DFT results

hexagonal SrPdCd4 in #187; vdW-DF-cx; DOS within ~0.2 eV of EF: 0.515 states/eV per atom
InAl4AsSb4 in R3m, +1.5% uniaxial strain along [11-20], other dimensions held; CHGNet 0.3.0 (machine-learned potential); elastic strain energy: 0.835 meV/atom; uniaxial stress (tension positive): 0.658 GPa
monoclinic tantalum pentoxide (Ta2O5) in #12; MACE-MPA-0 (machine-learned potential) (remark: doubtful: it relaxed to a cell whose proportions differ from the given one's by over 8%); formation enthalpy: -2.93 eV atom⁻¹ [experimental value: Ta2O5 (β): formation enthalpy -489 kcal/mol (powder, 298.15 K, combustion bomb calorimetry)]
hexagonal YTi2Al6 in #191, on the lattice of YSc2Al6; LDA; DOS within ~0.2 eV of EF: 0.520 states/eV per atom